Mn23C6 (Fm-3m)
functional: PBEsol
remark: doubtful
density of electronic states g(E) within roughly 0.4 eV on either side of the Fermi level: 1.107 states/eV per atom
spin polarization around the Fermi energy: 7.10 %
max. atomic spin moment ms: 1.833 Bohr magnetons

WTi4Ge3 (C2/c, monoclinic)
functional: PBEsol
remark: doubtful: it relaxed to a cell whose proportions differ from the given one's by over 8%
density of electronic states g(E) within roughly 0.4 eV on either side of the Fermi level: 0.767 states/eV per atom

Pd8Pt11FeMg8 (Cm, monoclinic)
functional: PBEsol
density of electronic states g(E) within roughly 0.4 eV on either side of the Fermi level: 0.599 states/eV per atom
spin polarization around the Fermi energy: -11.34 %
max. atomic spin moment ms: 3.135 Bohr magnetons

PtTiTe4 (P-3m1, trigonal), bismuth-for-tellurium substitution (next to 3 Ti), 1 in 16
functional: optB88-vdW
remark: doubtful
density of electronic states g(E) within roughly 0.4 eV on either side of the Fermi level: 0.449 states/eV per atom

BaLa2Co (P-3m1)
functional: AM05
density of electronic states g(E) within roughly 0.4 eV on either side of the Fermi level: 1.021 states/eV per atom

Zn2Pd8Se (P4/mmm, tetragonal), bromine-for-selenium substitution, 1 in 4
functional: r2SCAN+SOC
density of electronic states g(E) within roughly 0.4 eV on either side of the Fermi level: 0.643 states/eV per atom

CrTiMn2Te6 (R3, rhombohedral)
functional: PBEsol
density of electronic states g(E) within roughly 0.4 eV on either side of the Fermi level: 0.670 states/eV per atom
spin polarization around the Fermi energy: 3.06 %
max. atomic spin moment ms: 3.365 Bohr magnetons

MgTaIr2 (P4/mmm), neutral Ta-on-Ir antisite, 32-atom cell
functional: LDA
density of electronic states g(E) within roughly 0.4 eV on either side of the Fermi level: 0.606 states/eV per atom

1T-PtSe2 (P-3m1), neutral O interstitial, 27-atom cell
functional: r2SCAN+D3(BJ)-ATM
density of electronic states g(E) within roughly 0.4 eV on either side of the Fermi level: 0.139 states/eV per atom

La3Pt2Si4 (C2/m)
functional: OFR2
density of electronic states g(E) within roughly 0.4 eV on either side of the Fermi level: 0.583 states/eV per atom

Ti8CN4 (R-3m, rhombohedral), neutral titanium vacancy (3-fold site), 26-atom cell
functional: PBEsol
density of electronic states g(E) within roughly 0.4 eV on either side of the Fermi level: 0.503 states/eV per atom

Mg2ScPd2 (P-3m1), Cu substituting for Mg, 1 in 12
functional: r2SCAN
density of electronic states g(E) within roughly 0.4 eV on either side of the Fermi level: 0.510 states/eV per atom